Simulation summary

- trigonal Si5Sn [P3m1]: GFN1-xTB (tight binding) incompressibility 76 GPa
- monoclinic In3GaTeSe2S [Pm]: PET-MAD-S 1.6 (machine-learned potential) incompressibility 26 GPa
- Nb3VSi2C2 [P3m1]: SevenNet-0 (machine-learned potential) incompressibility 188 GPa
- Na2Li [Cmcm]: DFT (PBEsol) incompressibility 9 GPa
- cubic CoGaSn [F-43m]: PET-OMAD-S (machine-learned potential) incompressibility 110 GPa
- orthorhombic LaAg4Zn [Cmmm]: DFT (PBEsol) incompressibility 91 GPa
- trigonal Mg2MnHgTe4 [P3m1]: DFT (PBEsol) (remark: not the ground state) incompressibility 39 GPa
- Ti3Co2Ag3 [P-62m]: EAM (force field) incompressibility 119 GPa
- InGa4Bi5 [I-4m2]: SevenNet-l3i5 (machine-learned potential) incompressibility 35 GPa
- hexagonal LuHBr2 [P63/mmc]: vdW-DF-C09 incompressibility 35 GPa
- rhombohedral Ba3SeO6 [R-3]: DFT (PBEsol) incompressibility 106 GPa
- hexagonal ScZrPd4Ga2 [P-6m2]: DFT (PBEsol) incompressibility 150 GPa
- La7In [Fm-3m]: HISS incompressibility 28 GPa
- VTl2F4 [I4/mmm]: PET-OMat-S (machine-learned potential) incompressibility 41 GPa
- orthorhombic Li2BaSrP2 [Imm2]: PET-OMAD-S (machine-learned potential) incompressibility 41 GPa
- orthorhombic TiAgGa [Amm2]: PET-OMat-S (machine-learned potential) incompressibility 107 GPa
- tetragonal HfTiNbGe [P4mm]: MACE-MPA-0 (machine-learned potential) incompressibility 142 GPa
- tetragonal Cu4TiTe4 [I-42m]: PET-OMAD-S (machine-learned potential) incompressibility 59 GPa
- monoclinic In6PSb4As [C2]: DFT (PBEsol) incompressibility 48 GPa
- CaLa2Zn3 [P4/mmm]: HSE06 hybrid DFT incompressibility 40 GPa
- hexagonal YScCSe [P-6m2]: HSE06 hybrid DFT incompressibility 114 GPa
- monoclinic ZnHg2S3 [Cc]: PET-OMat-S (machine-learned potential) incompressibility 55 GPa
- trigonal Hf2W3VC6 [P3m1]: DFT (PBEsol) incompressibility 327 GPa
- TiTaNi [Fmmm]: SevenNet-l3i5 (machine-learned potential) incompressibility 181 GPa